First-principles data

A surface Ti atom (bonded to 5 N, and to N of the adsorbate; level with the adsorbate-free surface's top heavy atom; one of 3 alike) beside intact adsorbed HfCp(NMe2)3 on bare, unpassivated (100) TiN (surface coverage 0.86 nm⁻²) was studied in r2SCAN ΔSCF on r2SCAN+rVV10 geometries (remark: its lab check passed, but had no case like this), where its ΔBE(Ti 2p3/2) vs. the substrate peak equals 0.18 eV, its Ti 2p3/2 XPS shift due to initial-state effects, measured from the substrate's own peak equals 0.26 eV and its relaxation contribution to the Ti 2p3/2 chemical shift with respect to the substrate peak equals -0.08 eV.